Computed values

[ωB97M-V//ωB97X-D3(BJ)] reactant complex of the gas-phase protolysis SiH3N(CH3)2 + HCOOH → SiH2(N(CH3)2)(OCHO) + H2, spin multiplicity 1 (remark: not checked against measurements): 298 K enthalpy referenced to the isolated reactants = -36.6 kJ/mol
[RPBE//rev-vdW-DF2] reaction Ru(CH3)Cp(CO)2* → Ru(cyclo[CCHCHCHCH])(CH3)(CO)2* + H* on Ru(0001) (remark: it probably has a faster way to split): E_TS − E_IS, with the adsorbed reactant as initial state = 0.37 eV, E_TS − E(gas-phase reactant) = -0.04 eV
[HSE06 on r2SCAN geometries] amorphous gallium-zinc oxide (1:1 Ga:Zn), O atom (bonded to 2 Ga and 1 Zn at 1.84 to 1.95 Å) (the higher in coupling of 2 such), pristine, quenched model 2 (remark: such values missed their lab check; a learned potential made the glass): C_Q(¹⁷O) = 6.04 MHz
[hybrid DFT (HSE06)] wurtzite Al0.67Sc0.33N with Be on 4.17% of the cation sites and O on 4.17% of the anion sites, stress-free, one quasi-random Al30Sc16Be2N46O2 cell: static dielectric tensor component ε_11 = ε_22 at constant strain (3 ∥ c) = 9.16, ε_∥(0) for E ∥ c at fixed strain = 13.03
[transition-state theory on optB88-vdW//r2SCAN+rVV10] amorphous SiO2 with 4.1 OH per nm², (1,3-cyclohexadiene)(p-cymene)ruthenium adsorbed on a full inhibitor layer of bis(dimethylamino)dimethylsilane (bound by SiMe2(NMe2)2 + H* → SiC4H12N* + C2H7N; 2.1 per nm²), 1.45 nm² cell, gas at 10 Pa (remark: not checked against measurements; one patch of a glass that a learned potential made; the slab has a lower form; with estimated vibrations): log10 of the equilibrium fractional coverage by the intact molecule at 250 °C, ignoring reactions = -4.6
[r2SCAN-D4/SMD//B3LYP-D4] Si-O bond breaking by H3PO4(aq) in SiO2 modeled as a Si(OH)3-OSi(OH)3 cluster, with 3 extra explicit water molecules and 1 M etchant, via an associative route (remark: this method missed its lab check): activation free energy at 25 °C (largest rise from the reactants or any earlier minimum) = 68.4 kJ/mol, common logarithm of the transition-state theory (TST) rate per bond per second in 1 molar etchant at 25 °C = 0.8
[DFT (r2SCAN)] melt-quenched amorphous InGaZnO4 (quench rate 270 K/ps), O atom (bonded to 2 In and 1 Ga; 2.99 Å from the defect) at an O vacancy holding one H (charge +1; as H on metal; the missing O was bonded to 2 In and 1 Ga; nearest metals Ga at 1.9 Å, In at 2.1 Å, In at 2.5 Å, Ga at 3.5 Å and In at 3.5 Å) (remark: not checked against measurements; a learned potential made the glass; without the cell's charged background, about 0.2 eV higher per unit of positive charge; with the core hole its sign may differ): ΔE_B(O 1s, initial state) with respect to the pristine-film O average = -0.06 eV, initial-state oxygen 1s core-electron binding energy minus that of the same atom without the defect = -0.03 eV
[RPBE//rev-vdW-DF2] breakup of surface-bound SiI3OCH(CH3)2 into surface-bound SiI2OCH(CH3)2 and I fragments on (021)-oriented, Si-terminated C49 TiSi2 (crystal axes chosen so that a < c < b) (remark: the reactant is unbound in this method, so this means little): E_TS − E_IS, with the adsorbed reactant as initial state = 0.07 eV
[DFT (r2SCAN)] hexagonal lanthanum(III) oxide, manganese-for-lanthanum substitution, total magnetic moment 2 μB for q = +4 and 1 μB for q = +3 (remark: the spin is unsure; may be a broken-symmetry spin state; one charge would lose its carrier to a band; the host also self-traps holes; such energies were too low in their lab check): vertical valence-band-to-defect transition energy, initial charge +4 = 0.39 eV
[TASK on r2SCAN geometries] 3C-SiC (F-43m) with N on 6.25% of the C sites (3.0×10²¹ cm⁻³), periodic array of neutral dopants, at the undoped r2SCAN lattice, no spin-orbit coupling (remark: not checked against measurements): doping-induced shift of the lowest level of the split conduction band edge = -0.392 eV, spectral weight of the lowest CBM-derived level = 32 %, shift with doping of the next-to-lowest level of the split conduction band minimum (CBM) = -0.056 eV, spectral weight of the second-lowest sublevel of the split CBM = 67 %
[DFT (r2SCAN)] elemental silicon (Si), substitutional iridium, charge state q = 0, spin S = 1/2 (remark: rough, as its electronic state depends on the k-points): Ir–Si distance to the 3 nearest Si neighbors = 2.31 Å, Ir–Si stretching force constant for the 3 nearest Si neighbors = 10.8 eV/Å², separation between iridium and its 4th closest neighboring silicon atom = 2.33 Å, bond-stretching force constant k between Ir and its 4th closest Si atom = 10.1 eV/Å²
[ωB97X-D3(BJ)] gaseous TiF2(NMe2)2⁺, doublet, cation of: bis(dimethylamido)difluorotitanium: Hirshfeld partial charge on titanium = 0.72 e, per-atom F Hirshfeld charge = -0.21 e, least positive Hirshfeld partial charge on a dimethylamido (NMe2) ligand = 0.25 e, max q_Hirshfeld(NMe2 ligand) = 0.44 e, Hirshfeld spin density on Ti = -0.18, spin population (Hirshfeld) of each fluorine atom = 0.00
[RPBE//rev-vdW-DF2] surface reaction Mo(HBr)(NH)(ads) → Mo(NH)(ads) + HBr(ads) on Mo/N-terminated β-Mo2N(001): E_TS − E_IS, with the adsorbed reactant as initial state = 0.42 eV
[transition-state theory on RPBE//r2SCAN+rVV10] adsorbate-free Ge(100)-p(2×2), buckled dimers, etch step CH3Cl(g) → CH3 (on 1 Ge) + Cl (on 1 Ge) (CH3Cl breaking its C-Cl bond), in-plane supercell area: 1.28 nm2 (remark: not checked against measurements): log10 of the pseudo-first-order rate constant in s⁻¹ per free site, from the gas at 1 Torr and 25 °C = -6.6, log10 of the pseudo-first-order rate constant in s⁻¹ per free site, from the gas at 1 Torr and 250 °C = -2.9, log10 of the pseudo-first-order rate constant in s⁻¹ per free site, from the gas at 1 Torr and 600 °C = -0.7
[transition-state theory on HSE06-D3(BJ)//r2SCAN+rVV10] amorphous Si3N4 with 4.3 NH2 and 4.3 NH per nm², Hf(NO3)4 adsorbed on a full inhibitor layer of acetylacetone (enol) (bound by Hacac + NH2* → C5H7O2* + NH3; 3.4 per nm²), 1.16 nm² cell (remark: not checked against measurements; one patch of a glass that a learned potential made; the slab has a lower form; with estimated vibrations): molecular desorption activation energy from the local Arrhenius slope at 250 °C = 1.42 eV, log10 of the molecular desorption rate constant in s⁻¹ at 150 °C = 3.6, log10 of the molecular desorption rate constant in s⁻¹ at 250 °C = 6.8, log10 of the molecular desorption rate constant in s⁻¹ at 350 °C = 9.0
[a mean-field microkinetic model on r2SCAN+rVV10//rev-vdW-DF2 (worse than guessing on published processes)] thermal ALD of NiSi on Ni/Si-terminated NiSi(111) from Ni(dmap)2, then Si2H6, doses: 10 Pa for 2 s then 100 Pa for 10 s, with 5 s purges, dmap: 1-dimethylamino-2-propoxide (remark: this model missed its lab check; the precursor already loosens a ligand as it lands; the model has no sink for the precursor's carbon, so any that stays limits growth; saturation is unsure, as dense layers rebuild the surface; no growth of NiSi, with solid SiO2 favoured; that may be false, as this functional puts deposition too far uphill; not yet steady): net areal density of Ni atoms added per cycle at 100 °C = 0.0052 atoms/nm², net areal density of Si atoms added per cycle at 100 °C = 0.010 atoms/nm², net areal density of Ni atoms added per cycle at 400 °C = 0.0062 atoms/nm², net areal density of Si atoms added per cycle at 400 °C = 0.012 atoms/nm²
[collision-limit rate theory on ωB97M-V//ωB97X-D3(BJ)] the gas-phase ligand exchange HfI4 + Al(CH3)2Cl → HfClI3 + Al(CH3)2I (remark: not checked against measurements; no saddle was found, and the real rate may be far lower): decadic logarithm of an upper limit on the reaction rate constant in cm³ per molecule per second at 100 °C in the high-pressure limit = -9.6, decadic logarithm of an upper limit on the reaction rate constant in cm³ per molecule per second at 200 °C in the high-pressure limit = -9.6, decadic logarithm of an upper limit on the reaction rate constant in cm³ per molecule per second at 300 °C in the high-pressure limit = -9.5, decadic logarithm of an upper limit on the reaction rate constant in cm³ per molecule per second at 400 °C in the high-pressure limit = -9.5
[scalar-relativistic r2SCAN] a free neutral He atom, lowest spin-unrestricted state found: net number of unpaired spins = 0.00, highest occupied orbital energy = -16.54 eV
[HSE06 ΔSCF on r2SCAN+rVV10 geometries] bare monoclinic HfO2(-111), C atom (bonded to 3 H and C; one of 2 alike) of intact adsorbed Ru(EtCp)2, coverage 0.76 per nm² (remark: its lab check passed, but had no case like this): binding energy E_b of the carbon 1s level with respect to the vacuum level of the surface without adsorbates (calibrated to one measured line) = 290.34 eV
[ωB97M-V/SMD//B3LYP-D4] the aqueous cleavage of the Si-N bond of Si(NH2)-NH at a corner of the cage Si4(NH)6, whose other corners bear H (a cluster model of silicon nitride) by HF, 3 further explicit waters, etchant at 1 mol/L, direct path with no adduct (remark: this method missed its lab check; ωB97M-V's Si-N barriers are far below those from measured etch rates): activation free energy at 25 °C (largest rise from the reactants or any earlier minimum) = 9.5 kJ/mol, common logarithm of the transition-state theory (TST) rate per bond per second in 1 molar etchant at 25 °C = 11.1
[binary-encounter-Bethe (BEB) theory on Hartree-Fock orbitals with an ωB97M-V threshold] gaseous Rh(OMe)3, name: trimethoxorhodium (remark: not checked against measurements; Hartree-Fock's electronic state may differ from DFT's): total electron ionization cross section at 10 eV = 0.160 Å², total electron ionization cross section at 12 eV = 0.464 Å², total electron ionization cross section at 15 eV = 1.66 Å², total electron ionization cross section at 20 eV = 4.71 Å², total electron ionization cross section at 30 eV = 10.2 Å², total electron ionization cross section at 50 eV = 15.3 Å²
[PBEsol ΔSCF on r2SCAN+rVV10 geometries] uncovered (111) face of iridium, Cl atom (in Cl3Si; bonded to Si; one of 2 alike) of reacted Si2Cl6 (split into Cl2Si (on Ir), Cl3Si (on Ir) and Cl (on Ir)), coverage 0.98 × 10¹⁴ cm⁻² (remark: its lab check passed, but had no case like this; other products may be lower): Cl 2p3/2 binding energy (referenced to the Fermi level, calibrated to one measured line) = 198.89 eV
[ωB97M-V/SMD//B3LYP-D4] sixth transition state in the aqueous cleavage of the Si-O bond of Si(NH2)2(OH)-OSiH3 (a cluster model of silicon oxynitride) by HF with H3O⁺, 3 further explicit waters, etchant at 1 mol/L, its parts already together, associative path; at this point: Si-O breaks: bond order (Wiberg) of the Si–O linkage to the departing fragment = 0.07, partial charge on the central Si from IAO population analysis = 1.90 e, leaving-oxygen IAO charge = -0.91 e
[rev-vdW-DF2] Ag_Se point defect in suspended monolayer 2H-MoSe2 (remark: not checked against measurements): formation energy when neutral (from fcc Ag and solid Se) = 3.07 eV